Simulation summary

r2SCAN gives Be15NiO16 (space group #1) a density of 3.28 g/cm³, an energy above the lowest-energy combination of other phases of 53 meV per atom and a cohesion energy of 6.16 eV per atom.